compound  symmetry  functional  calculated band gap in the presence of spin-orbit coupling [eV]
HfNbSn  No. 139  r2SCAN  0.00